## gas-phase dissociative ionization e⁻ + Sn(NEtMe)4 → Sn(NEtMe)3⁺ + NEtMe + 2 e⁻
B2GP-PLYP-D3(BJ)//ωB97X-D3(BJ) results
remark: not checked against measurements
thermochemical threshold energy at 0 K: 8.43 eV

## zinc blende AsGa, interstitial Fe atom (Fe_i), neutral, 2 unpaired electrons, 1e20 defects/cm³
PBEsol (partly with r2SCAN force constants) + T-matrix and Boltzmann transport results
remark: the same calculation in r2SCAN missed its lab check; leaves out scattering by the defect's spin or reorientation
mean phonon-defect scattering rate (0.5 THz): 0.064 ns⁻¹
mean phonon-defect scattering rate (1 THz): 1.6 ns⁻¹
mean phonon-defect scattering rate (1.5 THz): 26 ns⁻¹
mean phonon-defect scattering rate (2 THz): 91 ns⁻¹
mean phonon-defect scattering rate (3 THz): 56 ns⁻¹
mean phonon-defect scattering rate (4 THz): 7.3 ns⁻¹

## Ru substituting for Al at the Σ3 (111)[1-10] symmetric tilt grain boundary in RuAl with the CsCl structure, one antisite atom per 0.62 nm²
RPBE results
remark: not checked against measurements; the fracture surfaces are metastable
Rice-Wang change in the work of separation per antisite atom (negative if embrittling) (antisite atom at its most stable site on either fracture surface): 0.06 eV

## monoclinic Ga2O3, Na-on-Ga substitution (Na_Ga), charge -1, spin 1/2, on the Ga site with 6 O at a mean 2.00 Å, about C1 symmetry, nucleus: O with 3 Ga at 1.84 to 1.97 Å, 2.8 Å from the atom with the most spin
HSE06 results
net p spin on the atom (in its PAW sphere): 0.050 electrons

## reaction 2 Al(CH3)2Cl(g) + 1/2 [CoCl2]2(g) + H2(g) → Co(s) + 2 Al(CH3)Cl2(g) + 2 CH4(g)
rev-vdW-DF2 results
remark: this method missed its lab check, putting depositions too far uphill
electronic reaction energy: -4.08 eV
reaction free energy with each gas at 1 bar (200 °C): -3.88 eV
reaction free energy with each gas at 1 bar (300 °C): -3.87 eV
reaction free energy with each gas at 1 bar (400 °C): -3.86 eV

## gas-phase dissociative electron attachment e⁻ + SiCl3(acac) → SiCl2(acac)⁻ (rearranged) + Cl, acac: acetylacetonato
r2SCAN-D4//ωB97X-D3(BJ) results
remark: not checked against measurements
thermochemical threshold energy at 0 K: 1.85 eV

## an isolated pair of neutral Cu and Y atoms, lowest electronic state found, relative to the separate atoms
scalar-relativistic PBE0 results
remark: not checked against measurements
interaction energy (0.25 Å apart): 11431.0 eV
interaction energy (0.3 Å apart): 7385.5 eV
interaction energy (0.35 Å apart): 4929.4 eV
interaction energy (0.4 Å apart): 3440.9 eV
interaction energy (0.45 Å apart): 2454.5 eV
interaction energy (0.5 Å apart): 1789.8 eV

## β-Si3N4(0001) (NH2: 6.0 nm⁻², NH: 6.0 nm⁻²), gain peak (mostly the rock of CH3 bonded to N) in the infrared difference spectrum (after less before, reacting groups only, field normal to the surface, 20 cm-1 line width) of the step N-H* + Hf(NMe2)4 → N-Hf(NMe2)3* + HNMe2, 1.5 nm² cell
r2SCAN+rVV10 results
remark: such values missed their lab check in r2SCAN+rVV10; the product may have lower forms
harmonic wavenumber: 1267 cm-1